Simulation summary

Q: What does HSE12 give for NbPdSi (space group No. 62) (+1% biaxial strain in the (001) plane)?
A: The calculated VBM–CBM gap is 0.0 eV.